Simulation summary

With r2SCAN, we obtain for V2GaSn2 (Cmce, No. 64) a n(Sn 5s) per atom summed over filled states of 1.4, a Sn 5s-band center vs. EF (occupied states) of -7.59 eV, a n(Sn 5p) per atom summed over filled states of 2.7 and a Sn 5p-band center vs. EF (occupied states) of -3.52 eV.